{"compound": "beta-trisilicon tetranitride", "system": "Au interstitial, charge 0, spin 1/2, about C3h symmetry, nucleus: N with 3 Si at 1.73 to 1.74 Å, 5.42 Å from the atom with the most spin, mean of 6 alike", "method": "r2SCAN on HSE06 geometries", "remark": "in a test radical the isotropic part was over 25% off the all-electron value", "a_iso(¹⁴N) [MHz]": 0.97, "axial part b of the ¹⁴N hyperfine interaction (A∥ = a_iso + 2b) [MHz]": 0.14}
{"compound": "gaseous TiCl4(NH2Me)", "method": "PBE0-D3(BJ)", "magnitude of the dipole moment [D]": 5.27, "HOMO level [eV]": -8.68, "calculated E_LUMO − E_HOMO [eV]": 5.38, "ZPVE [kJ mol⁻¹]": 193.9, "standard absolute molar entropy, 298 K [J/(mol K)]": 438, "harmonic frequency of the strongest IR band [cm^-1]": 463}
{"compound": "Cu adatom at a close-packed Ag(100) step", "method": "transition-state theory on RPBE with r2SCAN+rVV10's prefactor", "remark": "the same calculation in r2SCAN+rVV10 missed its lab check on barriers", "adatom jump rate per path on the terrace at 25 °C [s⁻¹]": 4900, "adatom jump rate per path on the terrace at 100 °C [s⁻¹]": 290000, "adatom jump rate per path on the terrace at 250 °C [s⁻¹]": 3.2e+07, "adatom jump rate per path on the terrace at 400 °C [s⁻¹]": 4.2e+08}
{"compound": "O at the coincidence interface of Ir(111) with bcc Ta(110)", "system": "interfacial solute density of one atom per 0.77 nm², 6:5 surface cells in coincidence at 19.5°, tantalum layer strained by 0.8% and -1.3%", "method": "r2SCAN", "remark": "not checked against measurements; an idealized interface, with no sites tried inside the Ta; the conductor would break within itself first", "surface segregation energy of the solute at the Ta fracture surface relative to a substitutional site in bulk Ir (negative = favorable) [eV]": -7.09}
{"compound": "H at the Σ9 (111)/(-1-15)[1-10] ATGB of fcc Cu", "system": "areal solute density 1/1.00 nm⁻²", "method": "PBEsol", "remark": "only its sign in r2SCAN was checked against measurements", "Rice-Wang embrittlement energy per solute atom, signed negative for embrittlers and positive for cohesion enhancers, solute not redistributed after cleavage [eV]": -0.58}
{"compound": "Σ13 (320)[001] symmetric tilt grain boundary in fluorite NiSi2", "method": "PBEsol", "remark": "not checked against measurements", "grain boundary energy per unit area [J m-2]": 0.916}
{"compound": "gas-phase reaction e + YI3 → YI2 + I⁺ + 2e", "method": "PBE0-D3(BJ)//ωB97X-D3(BJ)", "remark": "not checked against measurements; includes a large, rough spin-orbit shift", "thermochemical reaction threshold ΔE(0 K) [eV]": 14.24}
{"compound": "adsorbed H2 on the hydroxylated (-111) surface of monoclinic ZrO2, with 4.5 bridging OH groups per nm²", "system": "adsorbed as the whole molecule, 0.75 per square nanometre", "method": "r2SCAN+rVV10", "net atoms-in-molecules (Bader) charge on the adsorbate [e]": 0.00, "adsorption-induced vacuum level shift [eV]": -0.05}